Simulation summary

Task: estimate the DD-PBE0 on HSE06 geometries result for interstitial Mo in 4H-SiC in P63mc (4H polytype, charge +1, spin 1/2, about C3v symmetry, nucleus: Si with 4 C at 1.78 to 2.06 Å and 1 Mo at 2.19 Å, 2.19 Å from the atom with the most spin, mean of 3 alike) (remark: the isotropic part lacks core polarization).
Answer: isotropic ²⁹Si hyperfine coupling a 12.9 MHz and axial ²⁹Si hyperfine coupling b (A∥ = a + 2b) -1.45 MHz